harmonic transition-state theory on r2SCAN+rVV10//rev-vdW-DF2 gives the reaction O2* → 2 O* on Ru(10-15) precovered with 2.2 tmm per nm² (1.35 nm² cell, tmm: trimethylenemethane) (remark: the same calculation in rev-vdW-DF2 missed its lab check on clean surfaces' barriers; the layer rearranges into a lower form than its reference; counts from the reactant's rearranged layer; the search may have missed a lower arrangement of the layer; no saddle was found on the path) a log10 of the reverse rate constant in s⁻¹ at 300 °C, per site at unit coverages of -20.2.